{"compound": "SnGe2Si9", "space_group": "No. 8", "method": "PBEsol", "atomic volume [Å³/atom]": 21}
{"compound": "ordered Hf0.25Zr0.75Al3", "space_group": "No. 38", "method": "SevenNet-0 (machine-learned potential)", "atomic volume [Å³/atom]": 17}